Simulation summary

With HSE12, we obtain for the (0001) surface of Fe₄Co in P-3m1, trigonal (19.2 Å thick) an electronic DOS in a window of about ±0.2 eV centered on the Fermi energy of 0.682 states/eV per atom.
With PBEsol, we obtain for the (110) surface of CoAg₃Zn₄ in P4/mmm, tetragonal (4.0 Å thick) a workfunction of 4.35 eV.
Calculations on the (010) surface of Cu₂SiSe₃ in Imm2, orthorhombic (11.5 Å thick) with r2SCAN+D3(BJ)-ATM yield an EA of 4.39 eV.
With r2SCAN+D4, we obtain for gallium at the cadmium position (Ga_Cd) (site 1 of 3) in Cd₃HgZn₂S₆ in P3m1, trigonal (sublattice concentration 1/12) a substitution energy E_sub of 0.97 eV.